Compound; Symmetry; System; Method; Calculated band gap [eV]; observed
TiB; Cmcm; (100) surface, 6.5 Å film; hybrid DFT (HSE06); 0.00; bulk TiB (Pnma): band gap 0 eV (a metal, no gap)
monoclinic Br1 H1 Na2 O1; P2₁/m; (010) slab, 5.6 Å film; hybrid DFT (HSE06); 4.36; -
O2 Ti5; -; (001) film, about 8 Å thick, with V for the outermost Ti; rev-vdW-DF2; 0.00; -
tetragonal Ir1 Rh5 Ti2; I4/mmm; -; DFT (PBEsol); 0.00; -
orthorhombic Ag3 K1 S2 Se2 Zr1; Cmm2; -; hybrid DFT (HSE06); 2.18; -
tetragonal Cu2 Mn1 Ni1; I4/mmm; (100) slab, 5.3 Å film; DFT (r2SCAN); 0.00; -
Sc3S2; R-3m; (11-20) surface, 7.1 Å film; hybrid DFT (HSE06); 0.00; -
rhombohedral Ag2 Co3 Cu2; R3m; (112̄0) slab, 5.2 Å film; DFT (r2SCAN); 0.00; -
SrAs2O6; P63/mcm; (10-11) surface, 3.9 Å film; hybrid DFT (HSE06); 5.42; -
tetragonal In1 Pd2 Zr3; P4/mmm; (110) slab, 4.4 Å film; r2SCAN+rVV10; 0.00; -
tetragonal Hf1 In1 Sc2; P4/mmm; (110) slab, 6.9 Å film; hybrid DFT (HSE06); 0.00; -
Sc2TiZn3; P4/mmm; (101) surface, 12.3 Å film; hybrid DFT (HSE06); 0.00; -